Calculated properties

hybrid DFT (HSE06) run on As on Ga's site with added H near the interface of Al2O3 on cation-terminated In0.5Ga0.5As(001), 0.6 Å into the In0.5Ga0.5As from interface 1, the upper cation-terminated (001) face of In0.5Ga0.5As against Al2O3 (remark: one site in one model; the passivant doesn't stay bonded at the defect; this method missed its lab check) finished: isotropic HFCC (75As) of the atom with the largest spin population, charge state 0 = 135.1 MHz